DFT results

r2SCAN+rVV10 gives the reaction HfCl4 → HfCl3* + Cl* on amorphous HfO2 surface with 6.7 F atoms per nm² (1.19 nm² surface unit cell) (remark: one patch of a glass that a learned potential made; the slab has a lower form) a length of the new Hf-F bond in the product of 2.09 Å and a length of the new Cl-Hf bond in the product of 2.41 Å.